When Ta8Nb3 [C2/m] is calculated with r2SCAN, the shortest distance from Nb to its first shell of neighbours is 2.822 Å and the longest distance from Nb to its first shell of neighbours is 2.871 Å.
When TaNb3Co4P4 [Pm] is calculated with r2SCAN, the shortest distance from Nb to its first shell of neighbours is 2.540 Å and the longest distance from Nb to its first shell of neighbours is 2.991 Å.